DFT results

In$_{5}$AlN$_{5}$As [#156], zinc atom occupying an aluminum lattice site, 1-in-4 replacement by GGA-PBEsol (remark: doubtful) => M$_{tot}$ per cell 0.416 μB, maximum local spin moment 0.020 μB
Pb$_{2}$Sn$_{4}$S$_{3}$Se$_{3}$ [#164], (10$\bar{1}$0)-oriented surface, film 7.2 angstroms in thickness by GGA-PBEsol => CBM depth below vacuum 4.44 eV
Mg$_{4}$CuGa [#15], (001)-oriented surface, film 7.2 angstroms in thickness by GGA-PBEsol => near-Fermi-level density of states (DOS, window half-width ≈ 0.2 eV) 0.427 states/eV per atom
NaSnF$_{2}$Br [#11] by HSE => harmonic average of the effective mass of holes over crystal directions 1.306 m_e
ScCuSnS3 [Cmc21], (110) surface, 10.8 Å film by TM => ionization potential (IP) 5.10 eV
TiMo2GaC2 [P63/mmc], Cd substituting for Ga, 1 in 8 by r2SCAN+D3(BJ)-ATM => near-Fermi-level density of states (DOS, window half-width ≈ 0.4 eV) 0.403 states/eV per atom
Hf$_{2}$Ge$_{3}$SiN$_{8}$ [#8], indium atom occupying a germanium lattice site (3-fold site), 1-in-6 replacement by r²SCAN => lattice parameter a 10.40 angstrom, lattice parameter b 5.993 angstrom, c-axis length 6.070 angstrom, average distance from the dopant site to its 3 nearest neighbors 2.099 angstrom, change in average atomic volume 2.356 %
ordered GaP$_{0.8}$Sb$_{0.2}$ [#8], tin atom occupying a gallium lattice site (site 3 of 5), 1-in-15 replacement by r²SCAN => lattice parameter a 13.20 angstrom, lattice parameter b 3.980 angstrom, c-axis length 9.750 angstrom, average distance from the dopant site to its 4 nearest neighbors 2.638 angstrom, change in average atomic volume 1.903 %